Simulation summary

* Ba-doped tetragonal (P42/nmc) ZrO2 with Ba on 6.25% of cation sites and compensating vacancies on 3.12% of O sites, in-plane lattice fixed to the polar phase's (111) plane at -2% biaxial strain, most stable orientation of this phase, one Zr30Ba2O62 special quasirandom structure: HSE06 on r2SCAN+rVV10 geometries (remark: not checked against measurements; the tetragonal cell is distorted, and is tetragonal only on average) highest occupied state relative to that of the polar Pca2_1 film (anion alignment) 0.08 eV, ΔE_CBM vs polar Pca21 film (anion alignment) 0.17 eV
* amorphous GaZnO_x (Ga/Zn = 1/1), O atom (neighbours Zn at 1.84 Å (which has 4 O), Zn at 1.85 Å (4 O), Zn at 1.94 Å (4 O)), defect-free, melt-quenched sample 1, broadened by 1 eV, energy scale aligned to the experimental peak of ZnO: LAK with a full core hole on r2SCAN geometries (remark: such values missed their lab check; a learned potential made the glass) E_onset (O K-edge, σ = 0.25 Mb) 531.66 eV, center of gravity of the O K-edge absorption from 528 to 548 eV 538.48 eV, oxygen K-edge absorption peak energy (1st of 3 peaks) 534.6 eV, O K-edge photoabsorption peak location (no. 2 of 3) 542.1 eV, O K-edge absorption peak energy (3rd of 3 peaks) 545.0 eV
* carbon (No. 227), Al(C)-S(C) pair, charge 0, spin 1/2, about Cs symmetry, nucleus: C with 4 C at 1.52 to 1.57 Å, 2.48 Å from the atom with the most spin, mean of 2 alike: DD-PBE0 on HSE06 geometries ¹³C Fermi contact term a 32.7 MHz, b(¹³C) (where A∥ = a + 2b) 0.94 MHz, N↑ − N↓ in the atom's Voronoi cell 0.013 electrons
* amorphous mixed oxide of indium, gallium and zinc in the atomic proportions 2:1:2, O atom (bonded to 1 In and 3 Zn; 3.00 Å from the defect) at an O vacancy holding one H (charge -1; as H on metal; the missing O was bonded to 2 In and 2 Zn; nearest metals In at 2.0 Å, Zn at 2.0 Å, In at 2.1 Å, Zn at 2.3 Å and Ga at 3.4 Å): LAK on r2SCAN geometries (remark: such values missed their lab check; a learned potential made the glass; it may ionize in a larger cell; metals trap two of the electrons, and in HSE06 such forms are almost never as stable as charge +1) electric quadrupole coupling constant C_Q of the O-17 nucleus 1.28 MHz
* F⁻ attack on the Si-Si bond of SiH3-SiH3 in aqueous solution (silicon cluster model), 2 extra explicit H2O, [etchant] = 1 M, associative pathway: LC-ωPBE-D3(BJ)/SMD//B3LYP-D4 (remark: this method missed its lab check; rough, as its top isn't a saddle) Δ‡G at 25 °C (greatest increase from the reactants or any preceding local minimum) 97.7 kJ/mol, log10 of the Eyring rate constant per bond (s⁻¹) at 25 °C and 1 M etchant -4.3
* amorphous GaZnO_x (Ga/Zn = 2/1), Ga atom (bonded to 4 O; 3.68 Å from the defect) at interstitial H (charge +1; as a hydroxyl; nearest metals Ga at 2.4 Å, Ga at 2.6 Å, Zn at 2.6 Å, Ga at 2.6 Å and Zn at 3.2 Å): HSE06 on r2SCAN geometries (remark: such values missed their lab check; a learned potential made the glass) ⁷¹Ga quadrupole coupling constant (C_Q) 12.8 MHz
* bixbyite indium oxide (No. 206), Na(In) defect, at the In site with 6 O neighbors (average distance 2.19 Å), spin moment 1 μB in the +1 charge state and 0 μB in the 0 charge state: HISS + one-dimensional multiphonon theory with HSE06 coupling (remark: the same atoms are lower as another defect; the carrier changes its orbital on the way; other routes probably dominate; such values missed their lab check badly, and real capture can be far faster) direct multiphonon electron capture cross-section at 300 K, charge state +1 8.7e-18 cm²
* c-silicon, Au(Si)-Na(i) pair, charge +1, spin 1/2, about Cs symmetry, nucleus: Si with 4 Si at 2.33 to 2.36 Å, 2.33 Å from the atom with the most spin, mean of 2 alike: HSE06 (remark: the ground state is unsure; the isotropic part lacks core polarization) isotropic HFCC of ²⁹Si -6.19 MHz, anisotropic HF interaction constant b for ²⁹Si (defined by A∥ = a + 2b) -4.17 MHz
* bare α-quartz SiO2(0001) with surface bonds closed into ≡Si–O–Si≡ bridges, one impact of a neutral 50 eV Ar atom, incident along the normal, aimed at a point 0.1 Å from the highest Si atom, on a line that passes 1.57 Å from O at the top and 1.51 Å from O 0.1 Å below the top, slab at 0 K, at the moment of the greatest force on the projectile: RPBE on r2SCAN geometries (remark: not checked against measurements; one trajectory, not a mean) potential energy referenced to the undisturbed surface and a distant projectile 30.70 eV
* amorphous Si4O5N2, reaction Si-N + HCl → Si-Cl + H-N of one molecule with one Si-N bond, at one 1.62 Å bond picked for a low transition state, with the attacked Si bonded to 4 N, and the leaving N to 2 Si at an angle of 142° to the bond, at the transition state: r2SCAN+rVV10 (remark: a learned potential made the glass; the attacked bond doesn't fully break) partial-Hessian imaginary frequency (remaining host atoms fixed) 155 cm^-1, leaving-group distance d(Si–N_lg) at the attacked Si 1.65 Å, distance from the molecule-derived Cl to the attacked Si site 3.18 Å, d(Cl_molecule–H_transferred) 1.43 Å, interatomic distance between the departing N and the migrating H 1.54 Å
* reaction SiH2Cl2* → SiHCl2* + H* on Si-terminated CoSi2(111) precovered with 4.0 (Cp) per nm², supercell area of 1.49 nm²: r2SCAN+rVV10//rev-vdW-DF2 (remark: the same calculation in rev-vdW-DF2 missed its lab check on clean surfaces' barriers; the layer has a lower arrangement that the search missed; the layer rearranges into a higher form than its reference, and a lower one may exist; the clean surface's cell may differ in width; the clean surface's value is doubtful) ΔΔE_TS (covered − clean, each vs. gas phase) 0.77 eV
* reaction Zr(CH3O)(MeCp)2(CH3)* + H* → Zr(CH3O)(MeCp)2* + CH4* on Si-terminated ZrSi2(021) (axes c < a < b): harmonic transition-state theory on optB88-vdW//rev-vdW-DF2 (remark: the same calculation in rev-vdW-DF2 missed its lab check on barriers; the saddle is only one stage's, and another may be higher; DFT didn't follow the whole path) common logarithm of the rate constant of the forward reaction in s⁻¹ per site, at 200 °C and unit coverages -3.1, common logarithm of the rate constant of the forward reaction in s⁻¹ per site, at 300 °C and unit coverages -0.1, common logarithm of the rate constant of the forward reaction in s⁻¹ per site, at 400 °C and unit coverages 2.0, log10 kb (s⁻¹ per site, unit coverages) at 300 °C -5.0
* amorphous InGaO_x (In/Ga = 1/2), 24 In atoms, non-defective cell, melt-quench realization 4: r2SCAN with semicore states (remark: such values missed their lab check, which had only other elements; a learned potential made the glass) average absolute nuclear quadrupole coupling constant C_Q of ¹¹⁵In across all sites 224 MHz, mean absolute ¹¹⁵In C_Q of the 10 InO5 sites 234 MHz, mean absolute ¹¹⁵In C_Q of the 13 InO6 sites 216 MHz
* Al2SbAs (No. 115), vanadium-for-Al substitution, alloy with an ordered atomic arrangement: r2SCAN+rVV10 with HSE06 band edges (remark: this method missed its lab check) highest stable charge state 0.00 e, lowest thermodynamically stable charge state -1 e
* cubic gallium antimonide, Pd(Ga) defect: r2SCAN+rVV10 distance between Pd and its nearest neighbor Sb in the 0 charge state 2.56 Å, displacement of Pd from the lattice site in charge state 0 0.07 Å, distance between Pd and its nearest neighbor Sb in the -2 charge state 2.54 Å, displacement of Pd from the lattice site in charge state -2 0.01 Å
* MgZnSe2 (No. 115), Co(Zn) defect, alloy with an ordered atomic arrangement: r2SCAN+rVV10 number of unpaired spins in charge state +1 4, number of unpaired spins in charge state 0 3, number of unpaired spins in charge state -1 2, μ_Co in the PAW sphere at defect charge state q = +1 2.61 Bohr magnetons, μ_Co in the PAW sphere at defect charge state q = 0 2.46 Bohr magnetons, μ_Co in the PAW sphere at defect charge state q = -1 1.86 Bohr magnetons
* reaction SiH3N(CH3)2* → N(CH3)2* + SiH3* on Co/Si-terminated CoSi(100) precovered with 3.4 CH2CHCH2 per nm², supercell area of 1.17 nm²: optB88-vdW//rev-vdW-DF2 (remark: the same calculation in rev-vdW-DF2 missed its lab check on clean surfaces' barriers; an adsorbed state may be short-lived; it may split as it lands; the layer rearranges into a higher form than its reference, and a lower one may exist; only an estimate, as no saddle converged) Ea from the adsorbed reactant 1.49 eV
* amorphous Ga-Zn oxide (Ga:Zn = 1:2), O atom (bonded to 1 Ga and 3 Zn; 2.95 Å from the defect) at an O vacancy (charge 0; the missing O was bonded to 1 Ga and 2 Zn; nearest metals Ga at 1.5 Å, Zn at 1.5 Å, Zn at 1.9 Å, Ga at 3.0 Å and Zn at 3.3 Å): LAK on r2SCAN geometries (remark: such values missed their lab check; a learned potential made the glass) electric quadrupole coupling constant C_Q of the O-17 nucleus -1.24 MHz
* clean (110) surface of tantalum, Ru atom (in ORu; bonded to O, and to 2 Ta of the surface) of reacted RuO4 (split into ORu (on Ta) and 3 × O (on Ta)), coverage 0.81 × 10¹⁴ cm⁻²: RPBE ΔSCF on r2SCAN+rVV10 geometries (remark: not checked against measurements; other products may be lower; less sure for a transition metal in a compound) work-function-corrected Ru 3d5/2 binding energy shift vs. Ru with 4 bonded O neighbours in RuO4 vapour (Φ of the adsorbate-free surface added) -11.20 eV
* Mo(N(CH3)2)4 adsorbed on Mo(110) precovered with 14.3 Al per nm², supercell area of 1.75 nm²: rev-vdW-DF2 maximum Mo–N bond distance in the adsorbate 1.95 Å, intra-adsorbate C–N bond length 1.46 Å
* reaction HMe-amd* → Me-amd* + H* on Al/Cu-terminated θ-CuAl2(101), HMe-amd: N,N'-dimethylacetamidine, Me-amd: N,N'-dimethylacetamidinate: optB88-vdW//rev-vdW-DF2 (remark: the same calculation in rev-vdW-DF2 missed its lab check) Ea from the adsorbed reactant 0.76 eV, apparent activation energy relative to the gas-phase reactant -0.78 eV
* O vacancy in the interfacial region between Al2O3 and the In-terminated InP(001) substrate, 4.6 Å into the amorphous Al2O3 from interface 1, the upper cation-terminated (001) face of InP against Al2O3, at a site bonded to 3 Al: HSE06 (remark: one site in one model; a charge may be bound only by the small cell; this method missed its lab check) isotropic HFCC (27Al) of the atom with the largest spin population, charge state +1 1125.3 MHz
* β-silicon nitride, Re(Si) defect, charge 0, spin 1/2, about Cs symmetry, nucleus: Si with 4 N at 1.72 to 1.74 Å, 3.31 Å from the atom with the most spin, mean of 2 alike: PBEsol on HSE06 geometries N↑ − N↓ in the atom's Voronoi cell 0.009 electrons
* hexagonal lanthanum oxide (No. 164), Al(La)-V(O) pair, charge +1, at a 6-fold site of O, C1 but nearly Cs symmetry, local vibrational mode: the 3rd highest of 4, mostly of atoms other than the defect's Al: r2SCAN (remark: its lab check passed, but had no case like this) harmonic wavenumber shift Δν for ¹⁸O-for-¹⁶O substitution at one oxygen atom 1.81 Å from the defect's aluminum -13.7 cm^-1
* cleavage of the Si(OH)2-Si back bond (the Si-Si bond) by water with H3PO4 as helper on an edge of a ten-atom Si cluster capped with H, representing a Si(100) face, in aqueous solution, 3 extra explicit H2O, [etchant] = 1 M, associative pathway: r2SCAN-D4/SMD//B3LYP-D4 (remark: this method missed its lab check; the change with temperature is unreliable) log10 of the Eyring rate constant per bond (s⁻¹) at 80 °C and 1 M etchant -0.3, log10 of the Eyring rate constant per bond (s⁻¹) at 160 °C and 1 M etchant 0.0
* elementary step Zr(C2H5)F3* → ZrF3* + C2H5* on the Al-terminated D0₂₃-ZrAl3(110) slab: rev-vdW-DF2 (remark: this method missed its lab check) Ea from the adsorbed reactant 0.92 eV
* Cl + Pt(CH3)2(CO)2 → HCl + Pt(CH2)(CH3)(CO)2 (abstraction, gas phase): PW6B95-D3(BJ)//ωB97X-D3(BJ) (remark: the same calculation in ωB97M-V missed its lab check on transition metals' reaction enthalpies) ΔrH(298 K) -24.2 kJ/mol
* amorphous InZnO_x (In/Zn = 2/1), In atom (bonded to 5 O; 3.64 Å from the defect) at an O vacancy (charge +2; the missing O was bonded to 2 In and 1 Zn; nearest metals In at 2.4 Å, Zn at 2.6 Å, In at 2.8 Å, In at 3.0 Å and In at 3.1 Å): r2SCAN (remark: such values missed their lab check, which had only other elements; a learned potential made the glass) ¹¹⁵In quadrupole coupling C_Q (eQV_zz/h) -229 MHz, electric field gradient asymmetry parameter 0.61
* N diffusion along the coincidence interface of Ir(111) with Ti-terminated TiN(111), matched at 16:13 surface cells, rotated by 13.9°, TiN strained by 0.8% and 0.8%: r2SCAN (remark: this method missed its lab check; an idealized interface) segregation energy from the energetically most favorable site in bulk iridium (negative if exothermic) -2.58 eV
* MgZnO2 (Pmc21) with Ce replacing 12.5% of the Zn atoms, i.e. 2.6×10²¹ Ce atoms per cm³, chemically ordered alloy, periodic neutral impurities, r2SCAN lattice of the undoped host, spin-orbit coupling neglected: HSE06 on r2SCAN geometries (remark: not checked against measurements) EF − EC (undoped host with the same number of electrons in jellium) 1.692 eV
* amorphous mixed oxide of indium, gallium and zinc in the atomic proportions 1:1:4, Zn atom (bonded to 4 O at 1.91 to 2.09 Å) (the higher in coupling of 2 such), non-defective cell, melt-quench realization 6: r2SCAN with semicore states (remark: such values missed their lab check; a learned potential made the glass) ⁶⁷Zn quadrupole coupling constant (C_Q) 22.8 MHz
* IrAl (No. 221), vacancy-mediated Ni diffusion, occupying the Al lattice site, associated with a missing Al atom: r2SCAN net atomic charge of Ni from Bader analysis, lowest-energy state 0.32 e, local magnetic moment on Ni in the most stable configuration 0.92 Bohr magnetons, defect relaxation volume in the ground state -9.0 Å³, closest Ni-Ir contact in the lowest-energy structure 2.59 Å, closest Ni-Al contact in the lowest-energy structure 2.93 Å